Computed values

isolated system of one neutral potassium atom and one neutral technetium atom, lowest electronic state found, relative to the separate atoms by scalar-relativistic LDA (remark: not checked against measurements) → interaction energy at a separation of 0.6 Å 834.4 eV, interaction energy at a separation of 0.7 Å 504.4 eV, interaction energy at a separation of 0.8 Å 303.0 eV, interaction energy at a separation of 0.9 Å 182.8 eV, interaction energy at a separation of 1 Å 114.5 eV, interaction energy at a separation of 1.1 Å 72.90 eV
formation of surface-bound Al(acac) and one Cl adatom from Al(acac)Cl adsorbed on the Al/Sc-terminated (111) facet of Al3Sc, acac: acetylacetonate by harmonic transition-state theory on RPBE//rev-vdW-DF2 (remark: an earlier saddle may be higher) → log10 k_fwd (s⁻¹) at 200 °C 11.7, log10 k_fwd (s⁻¹) at 300 °C 12.0, log10 k_fwd (s⁻¹) at 400 °C 12.2, base-10 logarithm of the per-site reverse rate constant in s⁻¹ at 300 °C and unit coverages 10.3
clean TiN (100) facet, ZrCl4 adsorbed, 1.16 nm² cell by RPBE//r2SCAN+rVV10 (remark: not checked against measurements) → molecular adsorption energy (negative if bound) -1.54 eV
gas-phase reaction InH2(NHtBu) → InH + tBuNH2 by PBE0-D3(BJ) (remark: not checked against measurements) → ΔH‡_298K for a single step 187.4 kJ/mol, entropy of activation at 298 K and 1 bar (one step) 5 J/(mol K)
amorphous gallium-zinc oxide (1:1 Ga:Zn), O atom (bonded to 2 Ga at 1.80 to 1.81 Å), defect-free, quenched sample 1 by HSE06 on r2SCAN geometries (remark: such values missed their lab check; a learned potential made the glass; the sign means little, as η is near 1) → nuclear quadrupole coupling constant C_Q of ¹⁷O 4.35 MHz
the gas-phase dissociation CF3CH2OH → CF2CH2OH + F, parent molecule: 2,2,2-trifluoroethanol by CCSD(T)//ωB97X-D3(BJ) (remark: not checked against measurements) → bond strength (BDE, 0 K) 5.44 eV
Ca2Pd2Cd (Immm), r2SCAN structure, axes a < b < c by PBEsol + Boltzmann transport with a constant mean free path (remark: the same calculation in r2SCAN missed its lab check) → low-field Hall coefficient R0 for H ∥ a at T = 295 K 0.054 ×10⁻¹⁰ m³/C, ordinary low-field Hall coefficient RH for B ∥ b at 295 K (negative for electrons) 0.055 ×10⁻¹⁰ m³/C, low-field ordinary Hall coefficient RH at 295 K for B ∥ c -0.712 ×10⁻¹⁰ m³/C, orientationally averaged weak-field ordinary Hall coefficient at 295 K -0.201 ×10⁻¹⁰ m³/C
amorphous indium-gallium oxide (1:5 In:Ga), O atom (bonded to 2 In and 1 Ga; 2.65 Å from the defect) at an O vacancy (charge +2; the missing O was bonded to 3 Ga; nearest metals Ga at 2.0 Å, Ga at 2.2 Å, Ga at 2.3 Å, Ga at 3.2 Å and Ga at 3.9 Å) by r2SCAN (remark: not checked against measurements; a learned potential made the glass; without the cell's charged background, about 0.2 eV higher per unit of positive charge; with the core hole its sign may differ) → initial-state chemical shift of the O 1s binding energy from its mean in the defect-free film 0.22 eV, O 1s binding energy shift in the initial-state approximation, relative to the same atom without the defect 0.34 eV
amorphous InGaZnO4, H atom (neighbours Zn at 1.71 Å (which has 3 O), In at 1.91 Å (4 O); nearest O at 2.50 and 2.57 Å) at an O vacancy holding one H (charge 0; as H on metal; the missing O was bonded to 3 In and 1 Zn; nearest metals In at 2.1 Å, Zn at 2.3 Å, In at 2.5 Å, In at 2.8 Å and Ga at 3.0 Å) by LAK on r2SCAN geometries (remark: not checked against measurements; a learned potential made the glass; this form is never the stable one in HSE06) → A_iso(¹H) 3.7 MHz, A_min(¹H) (hyperfine principal value of smallest magnitude) 3.0 MHz, intermediate-magnitude principal value of the ¹H hyperfine tensor 3.1 MHz, largest-magnitude principal value of the ¹H hyperfine tensor 5.0 MHz
addition WOCl4(g) + CH3OH(g) → W(CH3O)(OH)Cl4(g) by ωB97X-D3(BJ) → H···O distance for the cleaved bond in the product 4.25 Å, Mayer bond order (MBO) of the cleaved H–O bond in the product 0.00, W–O internuclear separation for the product's new bond 1.81 Å, W–O Mayer bond order in the product (new bond) 1.33, H–O internuclear separation for the product's new bond 0.96 Å, H–O Mayer bond order in the product (new bond) 0.92
4H-SiC (P63mc), oxygen in an interstitial position, net spin 1 μB at charge -1 and 0 μB at charge -2, in a metastable form at charge -1 by r2SCAN + one-dimensional multiphonon theory with HSE06 coupling (remark: one charge is never the lowest (negative U); the carrier changes its orbital on the way; such values missed their lab check badly, and real capture can be far faster) → electron capture cross-section σn at room temperature via direct multiphonon emission, defect charge q = -1 before capture 1.3e-21 cm²
loss of NH3 from SiF3(NH3) to give SiF3 in the gas phase by r2SCAN-D4//ωB97X-D3(BJ) (remark: not checked against measurements) → bond strength (BDE, 0 K) 0.51 eV
dissociative electron attachment to gas-phase SrI2 yielding SrI⁻ + I by PBE0-D3(BJ)//ωB97X-D3(BJ) (remark: not checked against measurements) → thermochemical threshold at 0 K 2.40 eV
unsupported 5-cation-layer ZrO2 (111) slab cleaved from the monoclinic P21/c phase, with 2 × (O replaced by NH) on each face per 49 Å² cell by LDA on r2SCAN+rVV10 geometries (remark: not checked against measurements; sensitive to the arrangement of H) → vacuum-level difference ΔE_vac between the two sides (absolute value) 0.00 eV
Pb single atom on pristine 1T-phase TiS2 monolayer, free-standing, at the transition state for passing through by r2SCAN+rVV10 → normal distance to the central plane of the 2D layer 1.17 Å, QB(Pb) 0.75 e, site-projected moment of Pb (Hirshfeld scheme) 0.02 μB, total magnetisation 0 μB, shortest Pb–S interatomic distance 2.57 Å, shortest Pb–Ti interatomic distance 2.68 Å
Si(100)-(2×1), with one F on each dimer atom, etch step (*Si)2(*SiF)SiF + NH3(g) → (*Si)2(*SiF)Si(NH2) + HF(g) (NH3 replacing F), 1.18 nm² cell by RPBE//r2SCAN+rVV10 (remark: r2SCAN+rVV10 missed its lab check on barriers) → ΔE‡ relative to the adsorbed reactants 0.78 eV, TS energy relative to isolated reactants 0.70 eV, reverse barrier from an intermediate 0.47 eV, maximum energy increase from any state to any later state along the reaction path, counting desorption 0.78 eV
β-Ga2O3 (C2/m), oxygen vacancy, on the O site with 3 Ga neighbours at a mean 1.91 Å, net spin 0 μB at charge +2 and 1 μB at charge +1, in a metastable form at charge +2 by HSE06 (remark: one charge is never the lowest (negative U); one vibration describes it poorly; such values missed their lab check) → Huang–Rhys factor in charge state +2, starting from the geometry of charge state +1 96, effective phonon frequency ħΩ for charge state +2 in the +2/+1 configuration coordinate diagram 17 meV, effective phonon frequency ħΩ for charge state +1 in the +2/+1 configuration coordinate diagram 22 meV
one added water molecule (whole or as two hydroxyls) in amorphous In-Ga oxide (In:Ga = 1:1), mean over sites beside voids, Fermi level at the conduction band minimum, against water vapour by DD-PBE0 (remark: a learned potential made the glass; not checked against measurements, and a related check on crystals missed; without dispersion) → formation energy (charge 0, as two hydroxyls) -0.74 eV, formation energy (charge 0, as a whole molecule) -0.37 eV
a-SiO2 with a surface OH coverage of 4.1 per nm², reaction O-H* + MoCp2H2 → O-MoH(C5H5)2* + H2 (MoCp2H2 = bis(cyclopentadienyl)dihydridomolybdenum) at a full inhibitor layer of bis(dimethylamino)dimethylsilane (bound by SiMe2(NMe2)2 + H* → SiC4H12N* + C2H7N; 2.1 per nm²), 1.45 nm² cell by optB88-vdW//r2SCAN+rVV10 (remark: not checked against measurements; one patch of a glass that a learned potential made; the slab has a lower form) → reaction energy from the separated reactants to the adsorbed products -0.03 eV
NF3 adsorbed on Ge(100)-(2×1), with one H on each dimer atom, coverage 0.78 per nm², intact by rev-vdW-DF2//r2SCAN+rVV10 (remark: not checked against measurements; at best metastable, as a reacted form is lower in r2SCAN+rVV10) → E_slab+ads − E_slab − E_ads,free -0.13 eV
SiH3OC(CH3)(CHC(CH3)(O))* → SiH2OC(CH3)(CHC(CH3)(O))* + H* on Ir(211) by harmonic transition-state theory on r2SCAN+rVV10//rev-vdW-DF2 (remark: the same calculation in rev-vdW-DF2 missed its lab check on barriers; it probably has a faster way to split; the saddle is mainly another motion than the bond's breaking) → log₁₀ of the surface reaction probability per collision from the gas phase at 300 °C 0.0
SiH4(a) → SiH3(a) + H(a) on CoSi(100)-Co/Si by r2SCAN+rVV10//rev-vdW-DF2 (remark: the same calculation in rev-vdW-DF2 missed its lab check; the saddle has no imaginary mode on a rigid slab; it probably has a faster way to split; the saddle is mainly another motion than the bond's breaking; the slab's lower magnetic state isn't used) → transition-state energy relative to the adsorbed reactant 0.17 eV, transition-state energy relative to the gas-phase reactant -1.15 eV
a regular Si-Si bond near the interface of SiO2 on Si(001) (model 3), 1.5 Å into the Si from interface 1, at a site bonded to 1 O + 3 Si by HSE06 (remark: one site in one model) → M_tot (spin) for charge state +2 0.00 μB, shortest Si–Si internuclear distance across the vacancy with defect charge q = +2 3.06 Å
anatase TiO2 with 2 N for O and 1 O vacancy in 16 formula units, lowest arrangement found, stress-free, space group Pm, the ideal anatase cell's axes a ≤ b, single domain at 0 K and fixed strain by r2SCAN+rVV10 with PBEsol's Born charges and ε∞ (remark: this method missed its lab check) → effective dielectric constant along the b axis over a ±1 MV/cm field range 50.2, induced polarization along b at 1 MV/cm (stiffer sense) 4.35 μC/cm2, volumetric capacitive energy density at 1 MV cm⁻¹ along b, for the field sign giving the smaller induced polarization 2.18 J/cm³, ΔPb from 0 to 1 MV/cm (E ∥ b, softer sense) 4.37 μC/cm2, charged energy density for a b-axis field of 1 MV/cm with the dielectrically softer polarity 2.18 J/cm³